Computed values

Q: What does r²SCAN give for monoclinic RuNiBa2Te6 in No. 10?
A: The crystal density is 6.15 g/cc, the E_compound − E_competing phases is 88 meV per atom, the energy of cohesion is 3.81 eV per atom and the DOS at E_F is 0.21 per eV per atom.